Calculated properties

At the r2SCAN level, Na₂Cu₂TeO₆ in C2/m, No. 12 shows a largest local spin magnetic moment μ_spin of 0.650 μ_B.
According to r2SCAN+D3(BJ), C15 CsBi₂ (remark: doubtful) has a density of states N(E) averaged over approximately E_F ± 0.4 eV of 0.330 states/eV per atom.
At the r2SCAN level, the (112̄0) surface plane of TiAl₄ in R3̄m, No. 166 (7.3 Å thick film) shows a specific surface energy of 1.26 J/m².
At the PBE+D3(BJ) level, a sheet of Sb₂S₃ in C2/m, No. 12 (1 monolayer) shows an E_vac − E_VBM of 6.08 eV.